First-principles data

3C-SiC (space group F-43m), Co on Si's site, 3C polytype, charge 0, spin 1/2, about Cs symmetry, nucleus: Si with 4 C at 1.88 to 1.90 Å, 3.08 Å from the atom with the most spin, mean of 2 alike, the lower in isotropic coupling's size of 2 such
functional: PBEsol on HSE06 geometries
remark: another electronic state than HSE06's; the isotropic part lacks core polarization
Si-29 contact hyperfine constant: -1.52 MHz
anisotropic ²⁹Si hyperfine constant b (A∥ = a + 2b): 0.02 MHz

Si (silicon), defect pair of the vanadium interstitial and gold at a substitutional site, charge -1, spin 3/2, about C3v symmetry, nucleus: Si with 4 Si at 2.35 to 2.36 Å, 6.09 Å from the atom with the most spin, mean of 6 alike
functional: r2SCAN on HSE06 geometries
remark: sensitive to the k-mesh; the isotropic part lacks core polarization
Si-29 contact hyperfine constant: 3.57 MHz
anisotropic ²⁹Si hyperfine constant b (A∥ = a + 2b): 0.42 MHz